Relaxed structures from a DFT study of these cases:
- an N vacancy with added H near the interface of pseudomorphic Al0.25Ga0.75N on GaN(0001)
- an N vacancy near the interface of pseudomorphic Al0.25Ga0.75N on GaN(0001)

They can include metastable forms and reference structures, such as a clean host or a free molecule. Learned potentials proposed many of the starting structures, and made any amorphous part.

A periodic cell (Al20Ga140HN159, charge +2), relaxed in r2SCAN:
320
Lattice="12.7344 0 0 0 11.0283 0 0 0 25.7721" pbc="T T T"
N 3.181 1.839 0.679
N 6.364 1.841 0.724
N 9.549 1.839 0.681
N 12.732 1.841 0.728
N 1.588 4.595 0.727
N 4.774 4.595 0.724
N 7.955 4.595 0.726
N 11.142 4.595 0.728
N 3.181 7.355 0.725
N 6.364 7.353 0.679
N 9.549 7.354 0.727
N 12.732 7.353 0.681
N 1.592 10.11 0.725
N 4.771 10.109 0.722
N 7.958 10.109 0.725
N 11.139 10.109 0.728
Ga 1.595 0.923 1.347
Ga 4.768 0.922 1.345
Ga 7.961 0.923 1.345
Ga 11.135 0.923 1.348
Ga 3.181 3.671 1.347
Ga 9.548 3.671 1.347
Ga 1.585 6.437 1.347
Ga 4.778 6.437 1.345
Ga 7.951 6.437 1.346
Ga 11.145 6.437 1.348
Ga 6.364 9.185 1.345
Ga 12.733 9.185 1.347
Ga 6.364 3.677 1.357
Ga 12.732 3.677 1.36
Ga 3.182 9.191 1.357
Ga 9.548 9.191 1.358
N 1.591 0.921 3.305
N 4.771 0.92 3.302
N 7.959 0.92 3.303
N 11.139 0.921 3.306
N 3.181 3.674 3.305
N 6.365 3.676 3.31
N 9.549 3.675 3.307
N 12.732 3.677 3.316
N 1.588 6.434 3.306
N 4.775 6.435 3.302
N 7.955 6.435 3.304
N 11.143 6.434 3.307
N -0.001 9.188 3.304
N 3.182 9.191 3.309
N 6.364 9.189 3.301
N 9.548 9.19 3.311
Ga -0.001 1.837 3.933
Ga 3.183 1.838 3.935
Ga 6.364 1.837 3.93
Ga 9.547 1.838 3.935
Ga 1.592 4.596 3.933
Ga 4.773 4.597 3.93
Ga 7.957 4.596 3.931
Ga 11.139 4.596 3.934
Ga 3.184 7.353 3.931
Ga 6.364 7.354 3.934
Ga 9.548 7.352 3.931
Ga 12.733 7.353 3.935
Ga 1.591 10.11 3.93
Ga 4.775 10.11 3.932
Ga 7.955 10.11 3.93
Ga 11.141 10.109 3.929
N 0 1.838 5.9
N 3.184 1.838 5.895
N 6.364 1.837 5.89
N 9.548 1.838 5.897
N 1.591 4.595 5.9
N 4.774 4.596 5.892
N 7.957 4.595 5.894
N 11.141 4.595 5.903
N -0.001 7.353 5.898
N 3.185 7.353 5.892
N 6.364 7.353 5.892
N 9.55 7.352 5.895
N 1.592 10.109 5.892
N 4.775 10.11 5.892
N 7.956 10.108 5.89
N 11.141 10.108 5.89
Ga 1.595 0.916 6.513
Ga 4.776 0.917 6.518
Ga 7.952 0.916 6.514
Ga 11.139 0.915 6.51
Ga -0.001 3.676 6.515
Ga 3.187 3.675 6.514
Ga 6.363 3.674 6.514
Ga 9.545 3.675 6.514
Ga 1.595 6.437 6.511
Ga 4.775 6.433 6.518
Ga 7.954 6.434 6.512
Ga 11.14 6.437 6.514
Ga 0 9.194 6.513
Ga 3.185 9.191 6.517
Ga 6.365 9.19 6.518
Ga 9.547 9.193 6.513
N 1.596 0.917 8.481
N 4.775 0.918 8.481
N 7.952 0.915 8.475
N 11.14 0.913 8.477
N 3.187 3.674 8.481
N 6.362 3.672 8.479
N 9.546 3.674 8.491
N 12.733 3.676 8.506
N 1.597 6.437 8.478
N 4.776 6.432 8.481
N 7.954 6.434 8.474
N 11.141 6.436 8.491
N 0.001 9.195 8.476
N 3.185 9.191 8.484
N 6.365 9.19 8.48
N 9.548 9.194 8.478
Ga -0.001 1.816 9.074
Ga 3.189 1.835 9.103
Ga 6.365 1.835 9.107
Ga 9.543 1.823 9.087
Ga 1.61 4.605 9.075
Ga 4.778 4.598 9.106
Ga 7.944 4.601 9.091
Ga 11.129 4.601 9.072
Ga 0.009 7.362 9.087
Ga 3.192 7.355 9.105
Ga 6.365 7.355 9.105
Ga 9.536 7.359 9.091
Ga 1.594 10.106 9.104
Ga 4.779 10.11 9.108
Ga 7.953 10.108 9.107
Ga 11.141 10.102 9.103
N 9.544 1.814 11.048
N 0.017 7.366 11.049
N -0.001 1.817 11.07
N 3.184 1.839 11.068
N 6.367 1.835 11.072
N 1.608 4.605 11.072
N 4.772 4.598 11.074
N 7.942 4.602 11.056
N 11.125 4.603 11.119
N 3.188 7.351 11.072
N 6.368 7.351 11.067
N 9.536 7.36 11.056
N 1.593 10.112 11.072
N 4.779 10.111 11.072
N 7.953 10.107 11.071
N 11.145 10.105 11.071
Ga 0.034 3.655 11.501
Ga 9.478 3.633 11.643
Ga 11.142 6.513 11.644
Ga 1.609 0.911 11.694
Ga 4.778 0.916 11.706
Ga 7.948 0.906 11.707
Ga 11.126 0.905 11.692
Ga 3.2 3.668 11.695
Ga 6.359 3.672 11.694
Ga 4.782 6.436 11.705
Ga 7.952 6.435 11.704
Ga 1.598 6.452 11.693
Ga 0.006 9.199 11.704
Ga 3.191 9.193 11.69
Ga 6.365 9.185 11.707
Ga 9.542 9.195 11.694
N 9.599 3.627 13.626
N 6.392 3.674 13.647
Ga 11.362 4.461 13.566
N 11.208 6.407 13.627
N 3.184 9.2 13.643
N 9.56 9.161 13.646
N 4.741 0.943 13.67
N 8 0.932 13.67
N 11.107 0.928 13.661
N 1.611 0.957 13.664
N 3.172 3.641 13.665
N 7.941 6.44 13.667
N 1.565 6.456 13.662
N 4.812 6.451 13.67
N 0.001 9.144 13.67
N 6.37 9.152 13.67
Ga 12.716 1.708 14.331
Al 3.189 1.837 14.286
Ga 6.373 1.832 14.293
Al 9.551 1.837 14.282
Ga 4.81 4.603 14.293
Ga 7.995 4.596 14.289
Ga 1.712 4.678 14.335
Al -0.001 7.343 14.283
Ga 9.565 7.313 14.29
Ga 3.211 7.373 14.295
Al 6.379 7.352 14.279
Ga 1.594 10.091 14.295
Ga 4.785 10.113 14.292
Ga 7.964 10.097 14.291
Ga 11.135 10.076 14.296
H 10.92 4.729 15.461
N 3.181 1.84 16.169
N 9.547 1.844 16.172
N 6.366 1.873 16.244
N 12.726 1.887 16.234
N 1.547 4.578 16.235
N 4.801 4.577 16.24
N 7.934 4.572 16.241
N 6.372 7.347 16.169
N 3.179 7.388 16.243
N 9.559 7.383 16.242
N 12.727 7.354 16.172
N 1.621 10.098 16.242
N 4.744 10.091 16.243
N 7.99 10.088 16.242
N 11.111 10.096 16.244
N 11.144 4.595 16.439
Ga 1.613 0.92 16.87
Ga 4.773 0.918 16.862
Ga 7.955 0.913 16.862
Ga 11.113 0.919 16.875
Ga 9.488 3.633 16.932
Al 0.016 3.667 16.882
Ga 3.198 3.659 16.87
Al 6.363 3.674 16.853
Ga 4.785 6.44 16.863
Ga 7.953 6.435 16.866
Ga 1.581 6.46 16.876
Ga 11.148 6.508 16.934
Ga 0.001 9.194 16.867
Al 3.186 9.194 16.857
Ga 6.366 9.18 16.86
Al 9.544 9.192 16.855
N 6.363 3.679 18.738
N 12.731 3.678 18.749
N 3.179 9.193 18.739
N 9.549 9.19 18.74
N 1.618 0.943 18.808
N 4.738 0.941 18.808
N 7.989 0.938 18.81
N 11.106 0.941 18.814
N 3.176 3.642 18.808
N 1.554 6.453 18.813
N 4.805 6.454 18.808
N 7.926 6.452 18.813
N -0.001 9.155 18.812
N 6.364 9.152 18.808
N 9.537 3.632 18.853
N 11.174 6.466 18.855
Al 3.182 1.84 19.426
Ga 6.364 1.847 19.427
Al 9.542 1.829 19.446
Ga 12.73 1.845 19.44
Ga 1.584 4.595 19.439
Ga 4.78 4.595 19.428
Ga 7.938 4.597 19.447
Ga 11.142 4.595 19.448
Al 0.004 7.362 19.447
Ga 3.185 7.363 19.429
Al 6.364 7.354 19.424
Ga 9.538 7.368 19.448
Ga 1.597 10.107 19.431
Ga 4.768 10.107 19.426
Ga 7.96 10.106 19.428
Ga 11.133 10.104 19.432
N 3.18 1.841 21.305
N 9.548 1.835 21.321
N 0.002 7.356 21.321
N 6.364 7.353 21.306
N 6.364 1.878 21.376
N 12.731 1.878 21.382
N 1.555 4.578 21.381
N 4.804 4.577 21.375
N 7.92 4.579 21.389
N 11.172 4.577 21.388
N 3.181 7.392 21.376
N 9.545 7.393 21.39
N 1.622 10.094 21.377
N 4.739 10.092 21.374
N 7.989 10.091 21.377
N 11.107 10.091 21.379
Ga 1.597 0.925 21.993
Ga 4.766 0.924 21.988
Ga 7.959 0.922 21.994
Ga 11.133 0.922 21.998
Ga 3.181 3.669 21.992
Al 6.361 3.676 21.994
Ga 9.545 3.668 21.997
Al 12.732 3.677 21.997
Ga 1.586 6.439 21.997
Ga 4.78 6.439 21.99
Ga 7.946 6.44 21.998
Ga 11.147 6.441 21.997
Al 3.182 9.192 21.989
Ga 6.364 9.183 21.988
Al 9.546 9.194 21.995
Ga 12.733 9.187 21.997
N 1.624 0.941 23.941
N 4.737 0.94 23.938
N 7.99 0.94 23.943
N 11.106 0.94 23.945
N 3.18 3.637 23.941
N 9.547 3.637 23.945
N 6.363 3.677 23.88
N 12.732 3.677 23.882
N 1.555 6.454 23.945
N 4.807 6.454 23.939
N 7.921 6.455 23.946
N 11.175 6.455 23.945
N 3.18 9.191 23.876
N 6.364 9.151 23.939
N 9.548 9.193 23.881
N 12.732 9.152 23.945
Ga 6.363 1.843 24.547
Ga 1.586 4.594 24.55
Ga 4.776 4.594 24.547
Ga 7.951 4.593 24.549
Ga 11.144 4.594 24.55
Ga 3.182 7.358 24.547
Ga 9.548 7.359 24.549
Ga 1.594 10.109 24.548
Ga 4.769 10.108 24.544
Ga 7.959 10.108 24.547
Al 3.181 1.839 24.555
Al 9.547 1.839 24.557
Ga 12.733 1.844 24.55
Al 6.364 7.354 24.555
Al 12.732 7.354 24.557
Ga 11.136 10.108 24.551

A periodic cell (Al20Ga140HN159, charge +2), relaxed in r2SCAN:
320
Lattice="12.7344 0 0 0 11.0283 0 0 0 25.7721" pbc="T T T"
N -0.001 1.839 0.722
N 3.182 1.837 0.673
N 6.365 1.839 0.721
N 9.55 1.837 0.677
N 1.589 4.593 0.72
N 4.776 4.593 0.719
N 7.957 4.593 0.722
N 11.144 4.593 0.723
N -0.001 7.351 0.677
N 3.183 7.353 0.719
N 6.367 7.351 0.674
N 9.55 7.352 0.723
N 1.593 10.108 0.721
N 4.773 10.108 0.719
N 7.959 10.107 0.723
N 11.14 10.107 0.723
Ga 1.597 0.922 1.347
Ga 4.769 0.921 1.345
Ga 7.963 0.921 1.347
Ga 11.136 0.921 1.348
Ga 3.183 3.669 1.345
Ga 9.55 3.669 1.348
Ga 1.587 6.435 1.346
Ga 4.78 6.435 1.345
Ga 7.953 6.435 1.348
Ga 11.148 6.435 1.349
Ga 0 9.183 1.347
Ga 6.366 9.183 1.346
Ga 0 3.675 1.36
Ga 6.366 3.675 1.358
Ga 3.183 9.189 1.357
Ga 9.55 9.189 1.359
N 1.595 0.919 3.303
N 4.775 0.919 3.301
N 7.963 0.919 3.302
N 11.143 0.919 3.304
N 0.002 3.675 3.311
N 3.185 3.673 3.301
N 6.369 3.676 3.309
N 9.553 3.673 3.303
N 1.592 6.433 3.302
N 4.779 6.433 3.3
N 7.959 6.433 3.303
N 11.146 6.433 3.304
N 0.002 9.187 3.303
N 3.185 9.189 3.308
N 6.369 9.187 3.301
N 9.553 9.189 3.31
Ga 0.002 1.836 3.935
Ga 3.187 1.838 3.937
Ga 6.37 1.836 3.933
Ga 9.553 1.837 3.938
Ga 1.595 4.595 3.934
Ga 4.777 4.595 3.933
Ga 7.962 4.595 3.935
Ga 11.144 4.595 3.936
Ga 0.002 7.351 3.938
Ga 3.186 7.35 3.933
Ga 6.369 7.351 3.937
Ga 9.553 7.35 3.936
Ga 1.594 10.108 3.933
Ga 4.779 10.109 3.932
Ga 7.96 10.109 3.934
Ga 11.145 10.108 3.934
N 0.005 1.837 5.897
N 3.189 1.838 5.896
N 6.373 1.837 5.892
N 9.556 1.838 5.898
N 1.597 4.595 5.896
N 4.781 4.595 5.893
N 7.965 4.594 5.895
N 11.147 4.594 5.898
N 0.004 7.35 5.898
N 3.188 7.35 5.893
N 6.373 7.351 5.894
N 9.556 7.351 5.896
N 1.596 10.108 5.893
N 4.781 10.108 5.89
N 7.964 10.108 5.893
N 11.147 10.109 5.894
Ga 1.598 0.917 6.518
Ga 4.784 0.917 6.517
Ga 7.963 0.917 6.52
Ga 11.147 0.917 6.52
Ga 0.005 3.676 6.518
Ga 3.19 3.677 6.518
Ga 6.373 3.675 6.52
Ga 9.555 3.676 6.522
Ga 1.598 6.433 6.52
Ga 4.781 6.433 6.519
Ga 7.964 6.432 6.521
Ga 11.146 6.432 6.523
Ga 0.004 9.19 6.518
Ga 3.19 9.189 6.517
Ga 6.373 9.19 6.52
Ga 9.555 9.189 6.521
N 1.601 0.918 8.484
N 4.787 0.917 8.477
N 7.968 0.918 8.482
N 11.15 0.918 8.487
N 0.008 3.676 8.492
N 3.191 3.679 8.484
N 6.376 3.675 8.484
N 9.56 3.676 8.49
N 1.599 6.432 8.488
N 4.783 6.433 8.481
N 7.966 6.432 8.484
N 11.149 6.43 8.49
N 0.005 9.189 8.481
N 3.192 9.189 8.48
N 6.375 9.19 8.48
N 9.558 9.189 8.486
Ga 0.009 1.833 9.091
Ga 3.2 1.838 9.093
Ga 6.377 1.836 9.106
Ga 9.556 1.835 9.105
Ga 1.603 4.596 9.098
Ga 4.786 4.598 9.104
Ga 7.966 4.597 9.107
Ga 11.148 4.594 9.102
Ga 0.007 7.354 9.103
Ga 3.195 7.352 9.105
Ga 6.375 7.353 9.105
Ga 9.555 7.351 9.108
Ga 1.6 10.104 9.098
Ga 4.786 10.109 9.104
Ga 7.964 10.109 9.108
Ga 11.149 10.107 9.106
N 0.015 1.831 11.083
N 3.206 1.842 11.052
N 6.381 1.836 11.071
N 9.561 1.837 11.071
N 1.6 4.594 11.092
N 4.785 4.599 11.07
N 7.974 4.596 11.075
N 11.157 4.59 11.098
N 3.193 7.349 11.071
N 9.561 7.347 11.077
N 0.008 7.355 11.067
N 6.377 7.352 11.066
N 1.599 10.104 11.062
N 4.787 10.11 11.069
N 7.966 10.109 11.074
N 11.153 10.112 11.076
Ga 0.015 3.669 11.64
Ga 1.633 0.907 11.665
Ga 4.791 0.917 11.694
Ga 7.967 0.915 11.7
Ga 11.142 0.914 11.692
Ga 3.207 3.67 11.688
Ga 6.378 3.676 11.685
Ga 9.551 3.667 11.697
Ga 1.599 6.447 11.69
Ga 4.788 6.437 11.699
Ga 7.963 6.434 11.699
Ga 11.155 6.443 11.693
Ga 0.009 9.192 11.696
Ga 3.195 9.191 11.684
Ga 6.375 9.187 11.7
Ga 9.556 9.19 11.689
N 1.652 0.96 13.625
N 6.379 3.677 13.641
N 3.18 9.204 13.639
N 9.57 9.198 13.648
N 4.759 0.94 13.66
N 8.009 0.937 13.672
N 11.161 0.981 13.677
N 3.191 3.644 13.658
N 9.572 3.634 13.674
N 7.937 6.45 13.667
N 11.194 6.439 13.664
N 1.558 6.452 13.659
N 4.81 6.457 13.666
N 0.004 9.162 13.668
N 6.374 9.156 13.668
Ga 0.074 1.972 14.089
Al 3.209 1.84 14.259
Ga 6.377 1.838 14.272
Al 9.566 1.83 14.264
Ga 1.669 4.638 14.289
Ga 4.799 4.609 14.283
Ga 7.957 4.6 14.286
Ga 11.104 4.621 14.292
Al 0.007 7.363 14.274
Ga 3.201 7.371 14.28
Al 6.373 7.356 14.269
Ga 9.549 7.355 14.275
Ga 1.59 10.126 14.27
Ga 4.783 10.113 14.277
Ga 7.963 10.107 14.28
Ga 11.16 10.127 14.268
H 11.92 1.813 16.135
N 0.171 2.058 16.077
N 3.181 1.849 16.153
N 9.54 1.822 16.174
N 6.349 1.88 16.231
N 1.596 4.628 16.219
N 4.814 4.585 16.235
N 7.939 4.558 16.24
N 11.19 4.572 16.225
N 6.37 7.348 16.163
N 9.543 7.348 16.23
N 0 7.36 16.165
N 3.191 7.409 16.233
N 11.081 10.031 16.236
N 1.606 10.107 16.229
N 4.741 10.099 16.234
N 7.986 10.084 16.244
Ga 1.624 0.918 16.837
Ga 4.759 0.923 16.849
Al 6.366 3.677 16.849
Al 9.503 9.115 16.846
Al 3.184 9.205 16.842
Ga 7.886 0.911 16.858
Ga 3.207 3.674 16.851
Ga 9.552 3.666 16.872
Al 0.052 3.79 16.856
Ga 4.782 6.444 16.852
Ga 7.939 6.416 16.854
Ga 11.152 6.449 16.856
Ga 1.604 6.482 16.856
Ga 0.006 9.179 16.865
Ga 6.351 9.175 16.852
Ga 10.738 0.65 17.046
N 6.363 3.675 18.734
N 12.733 3.683 18.721
N 3.173 9.198 18.728
N 9.544 9.184 18.732
N 1.604 0.946 18.778
N 4.731 0.94 18.798
N 7.983 0.937 18.804
N 3.179 3.642 18.795
N 9.551 3.635 18.81
N 7.92 6.448 18.802
N 11.173 6.449 18.8
N 1.557 6.455 18.8
N 4.802 6.455 18.801
N 6.359 9.152 18.802
N 12.728 9.151 18.808
N 11.078 0.917 18.858
Al 3.175 1.842 19.411
Ga 6.349 1.848 19.427
Ga 0 1.855 19.412
Ga 1.593 4.599 19.427
Ga 4.779 4.596 19.42
Ga 7.942 4.593 19.427
Ga 11.145 4.594 19.43
Al 0 7.346 19.422
Ga 9.541 7.346 19.428
Ga 3.183 7.366 19.421
Al 6.361 7.352 19.418
Ga 1.593 10.109 19.421
Ga 4.762 10.107 19.419
Ga 7.953 10.099 19.428
Al 9.514 1.855 19.462
Ga 11.133 10.055 19.474
N 3.172 1.838 21.291
N 9.539 1.84 21.323
N 6.363 7.351 21.299
N 12.73 7.351 21.301
N 6.359 1.875 21.371
N 12.722 1.876 21.355
N 1.554 4.575 21.368
N 4.803 4.576 21.367
N 7.921 4.575 21.372
N 11.171 4.575 21.372
N 3.178 7.392 21.368
N 9.546 7.388 21.372
N 1.618 10.093 21.366
N 4.736 10.091 21.367
N 7.987 10.089 21.373
N 11.104 10.082 21.396
Ga 1.591 0.924 21.984
Ga 4.758 0.922 21.984
Ga 7.951 0.918 21.998
Ga 11.129 0.923 21.995
Ga 3.18 3.667 21.984
Al 6.361 3.676 21.986
Ga 9.544 3.674 21.998
Al 12.729 3.676 21.985
Ga 1.583 6.437 21.987
Ga 4.777 6.437 21.985
Ga 7.944 6.436 21.988
Ga 11.146 6.437 21.991
Ga 0.003 9.176 21.998
Al 3.179 9.191 21.983
Ga 6.359 9.18 21.986
Al 9.539 9.184 21.999
N 1.621 0.94 23.931
N 4.735 0.939 23.932
N 7.988 0.937 23.941
N 11.105 0.938 23.938
N 3.18 3.635 23.932
N 9.548 3.637 23.941
N 6.364 3.675 23.872
N 12.731 3.674 23.87
N 1.554 6.452 23.934
N 4.806 6.453 23.933
N 7.921 6.452 23.936
N 11.175 6.452 23.937
N 6.362 9.149 23.934
N 12.733 9.148 23.94
N 3.179 9.19 23.869
N 9.545 9.188 23.88
Ga 6.361 1.843 24.546
Ga 12.731 1.842 24.548
Ga 1.585 4.591 24.544
Ga 4.776 4.593 24.543
Ga 7.95 4.592 24.548
Ga 11.145 4.592 24.548
Ga 3.181 7.357 24.543
Ga 9.547 7.353 24.549
Ga 1.594 10.107 24.546
Ga 4.767 10.107 24.543
Ga 7.957 10.105 24.55
Ga 11.135 10.105 24.548
Al 3.179 1.838 24.551
Al 9.547 1.837 24.555
Al 12.733 7.35 24.556
Al 6.363 7.351 24.552

A periodic cell (Al20Ga140HN159, charge +2), relaxed in r2SCAN:
320
Lattice="12.7344 0 0 0 11.0283 0 0 0 25.7721" pbc="T T T"
N -0.001 1.841 0.722
N 3.183 1.839 0.677
N 6.367 1.84 0.724
N 9.551 1.839 0.675
N 1.59 4.595 0.722
N 4.777 4.595 0.723
N 7.958 4.595 0.723
N 11.144 4.595 0.72
N 0 7.353 0.674
N 3.182 7.354 0.722
N 6.367 7.353 0.677
N 9.551 7.355 0.72
N 1.592 10.108 0.722
N 4.773 10.108 0.722
N 7.96 10.109 0.72
N 11.141 10.109 0.72
Ga 1.596 0.923 1.347
Ga 4.769 0.922 1.348
Ga 7.965 0.923 1.348
Ga 11.136 0.923 1.347
Ga 3.183 3.671 1.348
Ga 9.551 3.671 1.347
Ga 1.585 6.437 1.348
Ga 4.78 6.437 1.347
Ga 7.954 6.437 1.347
Ga 11.147 6.437 1.346
Ga -0.001 9.185 1.346
Ga 6.367 9.185 1.347
Ga -0.001 3.677 1.359
Ga 6.367 3.677 1.359
Ga 3.182 9.191 1.359
Ga 9.55 9.191 1.357
N 1.591 0.924 3.302
N 4.771 0.924 3.303
N 7.959 0.924 3.303
N 11.139 0.924 3.302
N 3.181 3.677 3.304
N 6.365 3.68 3.31
N 9.549 3.677 3.303
N 12.732 3.68 3.311
N 1.587 6.438 3.303
N 4.775 6.438 3.302
N 7.955 6.438 3.302
N 11.142 6.437 3.302
N 3.181 9.194 3.31
N 6.365 9.192 3.301
N 9.549 9.194 3.308
N 12.732 9.191 3.302
Ga 3.181 1.841 3.938
Ga 6.365 1.841 3.934
Ga 9.549 1.842 3.939
Ga 12.732 1.84 3.935
Ga 1.591 4.599 3.935
Ga 4.773 4.599 3.934
Ga 7.958 4.599 3.935
Ga 11.139 4.599 3.934
Ga 3.182 7.355 3.934
Ga 6.365 7.356 3.937
Ga 9.548 7.355 3.933
Ga 12.732 7.356 3.938
Ga 1.589 10.114 3.934
Ga 4.774 10.113 3.934
Ga 7.956 10.113 3.934
Ga 11.14 10.114 3.934
N 3.18 1.844 5.898
N 6.363 1.844 5.893
N 9.547 1.845 5.898
N 12.731 1.844 5.897
N 1.588 4.601 5.897
N 4.771 4.601 5.894
N 7.956 4.601 5.894
N 11.138 4.601 5.896
N 3.18 7.358 5.894
N 6.364 7.358 5.894
N 9.546 7.358 5.893
N 12.73 7.359 5.897
N 1.588 10.117 5.893
N 4.772 10.116 5.893
N 7.955 10.115 5.893
N 11.138 10.117 5.893
Ga 1.588 0.925 6.521
Ga 4.773 0.924 6.521
Ga 7.954 0.924 6.52
Ga 11.139 0.925 6.521
Ga 3.181 3.682 6.52
Ga 6.363 3.681 6.52
Ga 9.545 3.683 6.521
Ga 12.73 3.683 6.518
Ga 1.589 6.441 6.518
Ga 4.772 6.439 6.519
Ga 7.954 6.439 6.52
Ga 11.136 6.44 6.518
Ga 3.18 9.198 6.518
Ga 6.363 9.197 6.52
Ga 9.546 9.197 6.519
Ga 12.73 9.2 6.517
N 1.585 0.93 8.489
N 4.77 0.927 8.483
N 7.953 0.927 8.482
N 11.139 0.93 8.488
N 3.178 3.685 8.487
N 6.361 3.683 8.486
N 9.546 3.685 8.488
N 12.729 3.686 8.492
N 1.586 6.444 8.485
N 4.771 6.44 8.48
N 7.952 6.441 8.482
N 11.134 6.44 8.484
N 3.178 9.202 8.482
N 6.361 9.198 8.482
N 9.545 9.2 8.483
N 12.728 9.204 8.479
Ga 3.182 1.845 9.105
Ga 6.362 1.844 9.108
Ga 9.541 1.845 9.103
Ga 12.73 1.846 9.101
Ga 1.59 4.607 9.091
Ga 4.771 4.605 9.107
Ga 7.951 4.606 9.107
Ga 11.134 4.606 9.098
Ga 3.184 7.364 9.098
Ga 6.361 7.361 9.104
Ga 9.541 7.362 9.104
Ga 12.724 7.367 9.093
Ga 1.586 10.117 9.105
Ga 4.772 10.118 9.108
Ga 7.951 10.118 9.107
Ga 11.136 10.118 9.105
N 3.179 1.848 11.071
N 6.361 1.844 11.074
N 9.542 1.847 11.066
N 12.731 1.856 11.098
N 1.589 4.615 11.083
N 4.765 4.604 11.076
N 7.954 4.606 11.074
N 11.138 4.606 11.091
N 3.183 7.365 11.063
N 6.359 7.359 11.066
N 9.541 7.36 11.07
N 12.717 7.374 11.053
N 1.582 10.124 11.073
N 4.772 10.12 11.074
N 7.949 10.119 11.071
N 11.137 10.127 11.071
Ga 12.731 3.696 11.638
Ga 1.598 0.926 11.696
Ga 4.772 0.926 11.702
Ga 7.95 0.925 11.7
Ga 11.124 0.929 11.692
Ga 3.186 3.679 11.693
Ga 6.36 3.682 11.688
Ga 9.534 3.677 11.689
Ga 4.771 6.444 11.697
Ga 7.947 6.445 11.697
Ga 1.58 6.479 11.664
Ga 11.134 6.458 11.688
Ga 3.179 9.202 11.686
Ga 6.361 9.195 11.7
Ga 9.541 9.202 11.685
Ga 12.724 9.207 11.695
N 6.344 3.68 13.647
N 1.522 6.471 13.623
N 3.169 9.189 13.643
N 9.546 9.203 13.639
N 4.731 0.946 13.673
N 7.985 0.945 13.668
N 1.617 0.955 13.673
N 11.111 0.965 13.663
N 9.552 3.644 13.658
N 3.112 3.659 13.677
N 4.79 6.45 13.669
N 7.918 6.458 13.664
N 11.165 6.46 13.658
N 6.359 9.157 13.666
N 12.723 9.173 13.663
Ga 1.423 4.594 14.077
Ga 6.361 1.839 14.281
Al 9.538 1.844 14.274
Ga 12.731 1.781 14.296
Al 3.18 1.853 14.265
Ga 4.743 4.602 14.268
Ga 7.936 4.61 14.273
Ga 11.07 4.644 14.288
Ga 3.169 7.343 14.269
Al 6.355 7.356 14.268
Ga 9.526 7.371 14.282
Al 12.718 7.377 14.26
Ga 1.586 10.103 14.285
Ga 4.768 10.106 14.272
Ga 7.948 10.115 14.281
Ga 11.132 10.111 14.283
H 2.082 3.982 16.095
N 1.316 4.649 16.072
N 3.201 1.827 16.174
N 9.547 1.839 16.164
N 6.368 1.871 16.245
N 12.731 1.883 16.226
N 4.859 4.578 16.238
N 7.947 4.588 16.227
N 11.133 4.586 16.218
N 6.363 7.342 16.164
N 3.177 7.371 16.228
N 9.545 7.396 16.234
N 12.723 7.363 16.153
N 1.622 10.101 16.24
N 4.744 10.063 16.232
N 7.986 10.089 16.237
N 11.107 10.097 16.235
Al 6.441 3.674 16.846
Ga 1.572 6.474 16.834
Al 3.178 9.181 16.844
Al 9.546 9.194 16.847
Ga 1.598 0.918 16.872
Ga 4.815 0.852 16.858
Ga 7.969 0.911 16.856
Ga 11.117 0.913 16.856
Ga 9.531 3.66 16.856
Al 12.629 3.659 16.853
Ga 4.785 6.448 16.864
Ga 7.954 6.444 16.854
Ga 11.137 6.458 16.851
Ga 6.375 9.168 16.852
Ga 12.727 9.193 16.852
Ga 3.614 3.446 17.053
N 6.37 3.672 18.733
N 12.732 3.669 18.72
N 3.182 9.181 18.73
N 9.552 9.189 18.732
N 1.625 0.936 18.81
N 4.743 0.929 18.804
N 7.994 0.935 18.804
N 11.113 0.936 18.799
N 9.554 3.634 18.8
N 1.56 6.433 18.776
N 4.81 6.448 18.808
N 7.928 6.448 18.803
N 11.175 6.447 18.794
N 0 9.146 18.799
N 6.369 9.148 18.802
N 3.215 3.618 18.862
Ga 6.375 1.838 19.429
Al 9.552 1.833 19.42
Ga 12.731 1.838 19.429
Ga 1.576 4.588 19.412
Ga 7.963 4.593 19.428
Ga 11.144 4.594 19.426
Al -0.001 7.345 19.41
Ga 3.183 7.353 19.421
Al 6.374 7.354 19.422
Ga 9.551 7.36 19.421
Ga 1.596 10.092 19.423
Ga 4.772 10.088 19.427
Ga 7.967 10.102 19.422
Ga 11.136 10.1 19.422
Al 3.184 1.794 19.465
Ga 4.825 4.615 19.475
N 3.186 1.826 21.325
N 9.554 1.835 21.3
N 0.005 7.345 21.291
N 6.369 7.348 21.302
N 0.002 1.873 21.371
N 6.368 1.873 21.374
N 1.564 4.567 21.355
N 4.817 4.575 21.397
N 7.929 4.572 21.372
N 11.18 4.572 21.368
N 3.183 7.384 21.366
N 9.554 7.386 21.368
N 1.625 10.085 21.369
N 4.744 10.084 21.372
N 7.993 10.087 21.37
N 11.112 10.087 21.368
Ga 1.594 0.913 21.998
Ga 4.777 0.913 21.999
Ga 7.97 0.918 21.988
Ga 11.136 0.918 21.988
Al 0.003 3.672 21.985
Ga 3.185 3.663 21.995
Al 6.377 3.669 21.999
Ga 9.555 3.663 21.988
Ga 1.586 6.431 21.984
Ga 4.785 6.444 21.998
Ga 7.955 6.435 21.988
Ga 11.152 6.435 21.984
Ga 0 9.175 21.984
Al 3.183 9.185 21.986
Ga 6.371 9.179 21.988
Al 9.552 9.187 21.984
N 1.625 0.936 23.94
N 4.743 0.936 23.942
N 7.996 0.938 23.935
N 11.109 0.937 23.934
N 3.184 3.634 23.938
N 9.553 3.635 23.935
N 0.003 3.675 23.87
N 6.37 3.673 23.88
N 1.558 6.449 23.931
N 4.811 6.454 23.941
N 7.925 6.451 23.935
N 11.179 6.451 23.932
N 0.001 9.146 23.932
N 6.368 9.148 23.936
N 3.183 9.187 23.872
N 9.552 9.188 23.87
Ga -0.001 1.842 24.547
Ga 1.588 4.591 24.548
Ga 4.781 4.591 24.548
Ga 7.959 4.592 24.548
Ga 11.149 4.592 24.544
Ga 3.182 7.355 24.547
Ga 9.552 7.356 24.544
Ga 1.595 10.103 24.547
Ga 4.772 10.102 24.548
Ga 7.965 10.105 24.545
Ga 11.139 10.105 24.544
Al 3.184 1.835 24.555
Ga 6.37 1.839 24.551
Al 9.552 1.837 24.553
Al 0.001 7.35 24.551
Al 6.37 7.352 24.555
